Task: estimate the DFT-PBEsol result for SrBaNCl (No. 11).
Answer: theoretical density 4.65 g/cm3

Q: What does r²SCAN+rVV10 give for Cd7Se6Cl2 (No. 6)?
A: The theoretical density is 5.10 g/cm3, the energy relative to the most stable decomposition products is 58 meV/atom and the cohesive energy is 2.68 eV per atom.

Q: What does DFT (r2SCAN) give for Tc6RuRh (P-6m2)?
A: The theoretical density is 11.72 g/cm3, the energy relative to the most stable decomposition products is 9 meV/atom, the cohesive energy is 6.27 eV per atom and the DOS at the Fermi level is 0.93 per eV per atom.

Task: estimate the DFT (r2SCAN) result for Re2V (No. 164).
Answer: theoretical density 16.52 g/cm3, energy relative to the most stable decomposition products 76 meV/atom, cohesive energy 6.80 eV per atom and DOS at the Fermi level 0.75 per eV per atom

Q: What does DFT (r2SCAN) give for AgTe2 (No. 12)?
A: The theoretical density is 7.18 g/cm3, the energy relative to the most stable decomposition products is 60 meV/atom, the cohesive energy is 2.46 eV per atom and the DOS at the Fermi level is 0.44 per eV per atom.

Q: What does r²SCAN+rVV10 give for NbV2O10P (No. 85)?
A: The theoretical density is 3.86 g/cm3, the energy relative to the most stable decomposition products is 5 meV/atom and the cohesive energy is 6.09 eV per atom.

Q: What does DFT (r2SCAN) give for Pd3KSi2 (No. 74)?
A: The theoretical density is 6.54 g/cm3, the cohesive energy is 4.32 eV per atom and the DOS at the Fermi level is 0.176 per eV per atom.

Task: estimate the DFT (r2SCAN) result for Ca2ScSbO6 (R3).
Answer: theoretical density 4.60 g/cm3, energy relative to the most stable decomposition products 24 meV/atom and cohesive energy 5.72 eV per atom